First-principles data

Calculations on La2Ag6In in P-3m1 with DFT (r2SCAN) yield an interband ε2 (3 eV) of 6.5 and an interband ε2 (5 eV) of 6.7.